ωB97M-V/C-PCM//B3LYP-D4 gives the aqueous cleavage of the Si-N bond of SiF3-N(SiH3)2 (a cluster model of silicon nitride) by acid hydrolysis with H3O⁺ (2 further explicit waters, etchant at 1 mol/L, associative path) (remark: this method missed its lab check; the change with temperature is unreliable; ωB97M-V's Si-N barriers are far below those from measured etch rates) a log10 of the Eyring rate constant per bond (s⁻¹) at 80 °C and 1 M etchant of -1.0 and a log10 of the Eyring rate constant per bond (s⁻¹) at 160 °C and 1 M etchant of -0.3.
DD-PBE0 on HSE06 geometries gives Zn_Sn-Zn_Sn in rutile SnO₂ (P4₂/mnm) (charge -3, spin 1/2, about Cs symmetry, nucleus: Sn with 6 O at 2.05 to 2.07 Å, 4.81 Å from the atom with the most spin, mean of 2 alike) a Voronoi spin population of the atom of 0.000 electrons.
ωB97X-D3(BJ) (ωB97X-V for some structures) gives the formation of Ni(CH₂CHCH₂)(N(CH₃)₂) and SiH₃CH₂CHCH₂ from Ni(CH₂CHCH₂)₂ and SiH₃N(CH₃)₂ by gas-phase ligand exchange a S(TS) − ΣS(isolated starting reactants) at 298 K and 1 bar for step 2 of 2 on the singlet path of -150.7 J/(mol K) and a ΔZPVE (TS minus isolated reactants, singlet PES, step 2 of 2) of -2.3 kJ/mol.
r2SCAN meta-GGA gives a C dangling bond (backed by three C) near the SiO₂/diamond(111) interface (0.7 Å into the diamond from interface 1, total charge 0, reaction: C• + H2O → C-OH + H) (remark: one path at one site in one model; an end point may not be fully relaxed; only H's modes are counted; not checked against measurements) a zero-point energy of the transition state minus that of the reactant state, with hydrogen of -0.250 eV, a zero-point correction to the forward migration or reaction barrier for ²H of -0.177 eV, a ZPVE correction to the reverse reaction barrier with H of 0.010 eV, a ΔZPE of the reverse barrier with deuterium of 0.007 eV, a zero-point energy contribution to ΔE of reaction, with hydrogen of -0.260 eV and a change in reaction energy due to zero-point energy, deuterated of -0.184 eV.
HSE06 hybrid DFT predicts that F_O-Hf_Y in C-type Y₂O₃ (charge -1, spin 1/2, on the Y site with 6 O at a mean 2.28 Å, about C1 symmetry, nucleus: O with 4 Y at 2.23 to 2.28 Å, 4.06 Å from the atom with the most spin) has a ¹⁷O A-tensor eigenvalue of smallest magnitude of -10.6 MHz, an intermediate-magnitude principal value of the ¹⁷O hyperfine tensor of -10.9 MHz, a ¹⁷O A-tensor eigenvalue of largest magnitude of -20.6 MHz and a core spin-polarisation contribution to A_iso(¹⁷O) of 2.08 MHz.
transition-state theory on r2SCAN+rVV10 predicts that a single Ru adatom on Ta(110) with Pb in a quarter of its top layer (remark: not checked against measurements; the search for paths was incomplete; a saddle lies slightly off the traced path; a lower route may have been missed; the added element's arrangement is assumed; the prefactor is assumed, and may be tenfold off) has a site-exchange rate per path with a top-layer atom, 25 °C of 0.00037 s⁻¹, a site-exchange rate per path with a top-layer atom, 100 °C of 0.57 s⁻¹, a site-exchange rate per path with a top-layer atom, 250 °C of 2400 s⁻¹ and a site-exchange rate per path with a top-layer atom, 400 °C of 250000 s⁻¹.
r2SCAN on r2SCAN+rVV10 geometries gives a C atom (in C4H12NSi; bonded to 2 H, N and C; one of 2 alike) of the adsorbed product of the step Si-H* + SiH2(NEt2)2 → Si-SiH2(NEt2)* + HNEt2 on Si₀.₅Ge₀.₅(100)-(2×1):H with one H per dimer atom (surface coverage 0.82 nm⁻²) (remark: one random arrangement of the alloy; the product may have lower forms) a ground-state QTAIM charge of C of 0.43 e, a q_Bader(C) with the core hole (hole charge included) of -0.69 e and a screening electrons gained by the adsorbate with the core hole (Bader count, which overstates charge transfer) of 0.40.
PBEsol on HSE06 geometries predicts that Ta on Ga's site in zinc-blende GaAs (F-43m) (charge +1, spin 1/2, about D2d symmetry, nucleus: Ga with 4 As at 2.44 to 2.48 Å, 4.05 Å from the atom with the most spin, mean of 8 alike) (remark: the isotropic part lacks core polarization) has an isotropic hyperfine parameter a(⁶⁹Ga) of 127 MHz and an anisotropic part (A∥ − a_iso)/2 of the ⁶⁹Ga hyperfine interaction of 4.03 MHz.
r2SCAN meta-GGA predicts that a Zn atom (neighbours O at 1.92, 1.95 and 1.99 Å; H at 1.63 Å; nearest metal Zn at 2.80 Å; 1.63 Å from the defect) at an O vacancy holding one H (charge -1; as H on metal; the missing O was bonded to 4 Zn; nearest metals Zn at 1.8 Å, Zn at 1.8 Å, Zn at 2.0 Å, Zn at 2.1 Å and Zn at 2.9 Å) in amorphous In-Zn-O with In:Zn = 1:2 (remark: such values missed their lab check; a learned potential made the glass; it may ionize in a larger cell; metals trap two of the electrons, and in HSE06 such forms are almost never as stable as charge +1; the sign means little, as η is near 1) has a zinc-67 quadrupolar coupling C_Q of -10.6 MHz and an asymmetry parameter η of the electric field gradient tensor of 0.89.
r2SCAN+rVV10 gives the band of the antisymmetric N-C stretch of CH2 bonded to C and N (mixed with the rock of CH3 bonded to C; one mode per cell) at the reacting site before the step O-H* + O-SiH2(NEt2)* → (O)2SiH2* + HNEt2 (earlier: SiH2(NEt2)2 binds at O-H and loses NEt2 as HNEt2) on amorphous InGaZnO₄ with a surface OH density of 6.9 nm⁻² (computational cell 1.2 nm² in area) (remark: one small patch, and a learned potential made the glass) a ⟨d⟩ of the stretching bonds of 1.472 Å, an interatomic force constant along the bond axis, from the Cartesian Hessian of 17.4 eV/Å² and a contribution of the assigned motion to the band of 44 %.
HISS gives O-deficient site (V_O) with added N close to the a-SiO₂/a-InGaZnO₄ interface (1.2 Å into the a-InGaZnO₄ from interface 2) (remark: one site in one model; the defect moves or rebonds away from this site; an unsure charge correction; the same calculation in HSE06 missed its lab check) a +4/-1 CTL referenced to the VBM of amorphous InGaZnO₄ of 2.30 eV.
RPBE on r2SCAN+rVV10 geometries predicts that single Ga atom on free-standing monolayer 1H-MoSe₂ with one Se of the top layer substituted by O (remark: not checked against measurements) has a top-to-bottom penetration barrier (Eb) from the as-landed adsorbed state of 3.81 eV and a bottom-to-top penetration barrier (Eb) from the as-landed adsorbed state of 3.49 eV.
HSE06 ΔSCF on r2SCAN+rVV10 geometries predicts that an F atom (bonded to C, and to Hf of the surface) of intact adsorbed CF4 on fluorinated monoclinic HfO2(001), with 7.6 bridging F per nm² (coverage 0.95 per nm²) (remark: not checked against measurements; one of several forms of this termination; the surface is metastable, as it has a lower form) has a F 1s binding energy minus that of F bonded to C in gaseous CF₄ of -0.51 eV.
r2SCAN with semicore states gives an O atom (bonded to 4 In at 2.09 to 2.60 Å) in a-In–Ga–Zn–O with cation ratio In:Ga:Zn = 10:1:1 (pristine structure from quench run 6) (remark: such values missed their lab check; a learned potential made the glass) a nuclear quadrupole coupling constant C_Q of ¹⁷O of -2.19 MHz.
rev-vdW-DF2 predicts that the band of the symmetric Mo-Cl stretch of Cl bonded to Mo and Rh (mixed with the Rh-Cl stretch of Cl bonded to Mo and Rh; one mode per cell) at the reacting site after the step MoCl5 → MoCl4* + Cl* on clean Rh(111) (computational cell 1.0 nm² in area) (remark: not checked against measurements; the product may have lower forms) has an IR intensity per cell with the field normal to the surface of 3.0 km/mol.
r2SCAN+rVV10 predicts that a single Co adatom on Mo(110) with Zr in a quarter of its top layer (remark: this method missed its lab check on metal adatoms; functionals disagree on its spin; the added element's arrangement is assumed) has an Eb of the adatom relative to the free atom (negative = bound) of -4.397 eV.
r2SCAN+rVV10 predicts that the band of the rock of CH3 bonded to Si (the highest in wavenumber of 3 such; 3 modes per cell) at the reacting site before the step SiMe3* → SiMe2* + Me* (earlier: SiMe3(NMe2) dissociates at its bond to NMe2) on clean Al(111) (computational cell 1.1 nm² in area) (remark: not checked against measurements) has an IR intensity per cell with the field normal to the surface of 82 km/mol.
HSE06 hybrid DFT predicts that the point defect Zn_Hf in zircon-type HfSiO₄ (overall spin moment 2 μB when the defect charge is +2, 1 μB when it is +1) (remark: the same atoms are lower as another defect; from an extrapolated curve; such barriers missed their lab check, and real ones can be far lower) has a hole capture barrier from Marcus theory (initial charge state +1) of 0.23 eV.
transition-state theory on HSE06-D3(BJ)//r2SCAN+rVV10 gives the reaction N-SiH2Cl* + H → N-SiH2* + HCl (ligand's removal by a hydrogen atom; following N-H* + SiH2Cl2 → N-SiH2Cl* + HCl; the grafted Si is bonded to one NH of the surface) on NH₂/NH-terminated β-Si₃N₄(0001) (6.0 NH₂ nm⁻², 6.0 NH nm⁻²) (slab model with a 1.50 nm² lateral cell) (remark: not checked against measurements; a lower path may exist) a log10 of the reaction rate per free site in s⁻¹ from the gas at 1 Torr and 100 °C of -4.2, a log10 of the reaction rate per free site in s⁻¹ from the gas at 1 Torr and 200 °C of -2.1, a log10 of the reaction rate per free site in s⁻¹ from the gas at 1 Torr and 300 °C of -0.8 and a log10 of the reaction rate per free site in s⁻¹ from the gas at 1 Torr and 400 °C of 0.1.
rev-vdW-DF2 predicts that the reaction Ru(acac)2(CO)2* → Ru(CH3C(O)CC(CH3)O)(acac)(CO)2* + H* on Al-terminated RuAl(100) precovered with 11.2 H per nm² (1.61 nm² cell, acac: acetylacetonate) (remark: this method missed its lab check on clean surfaces' barriers; the barrier may be far too high, as the path may not begin at the reactant's lowest pose; any barrier to entering the layer is left out) has an energy of the activated complex relative to the reactant in the gas phase of -3.14 eV.
RPBE ΔSCF on r2SCAN+rVV10 geometries predicts that a C atom (in C2H6Ga; bonded to 3 H and Ga; one of 2 alike) of the adsorbed product of the step GaMe3 → GaMe2* + Me* on pristine TiN (100) facet (surface coverage 0.86 nm⁻²) (remark: not checked against measurements; the program warned about the relaxation's electronic state; the product may have lower forms) has an EB(C 1s) + Φ(adsorbate-free surface) − EB(C 1s, C bonded to 3 H and Ga in gas-phase GaMe3) of -2.87 eV.
r2SCAN meta-GGA predicts that Ag solute atom in the [001]-tilt Σ5 (310) symmetric grain boundary of bcc W (solute at the most compressed W site of the GB, 1 atom per 0.79 nm²) (remark: this method missed its lab check) has a ΔE_seg (bulk W substitutional reference, negative = exothermic segregation) of -0.01 eV.
HSE06 on r2SCAN+rVV10 geometries gives the antipolar Pbca phase of HfO₂ with Al substituted on 12.5% of the cation sites and 3.12% of the O sites vacant for charge compensation (epitaxially strained to the (111) plane of the polar phase at +2% biaxial strain, in its own lowest-energy orientation, single Hf₂₈Al₄O₆₂ SQS) (remark: not checked against measurements) a calculated band gap Eg (counting any defect levels) of 5.68 eV.
HSE06-D3(BJ)//r2SCAN+rVV10 with a ωB97M-V cluster correction predicts that the etch step (*Si)(*SiH)2SiH + H2O(g) + H2O(g) → (*SiH)2SiH(OH) + *SiH + H2O(g) (H2O breaking the Si-Si back bond, with a second H2O as the proton's relay) on Si(110):H (1 H per top Si) (simulation box with 1.25 nm² in-plane area) (remark: r2SCAN+rVV10 missed its lab check on barriers; a higher saddle may lie on the way; a lower path may exist; the saddle covers only a later part of the step) has an E(TS) − E(adsorbed reactants) of 1.83 eV and a ΔETS vs. isolated reactants of 1.33 eV.